With r2SCAN + T-matrix and Boltzmann transport, we obtain for tantalum in an interstitial position (Ta_i) in 3C-SiC (F-43m) (defects of charge +3, ignoring scattering from mobile carriers) (remark: this method missed its lab check on dopants that give free carriers; the defect's scattering is probably a little low; may not be converged in the phonon mesh; rough, as it's largely extrapolated to long waves) a κph (T = 300 K, n_def = 1 × 10²¹ cm⁻³) of 31.1 W m-1 K-1.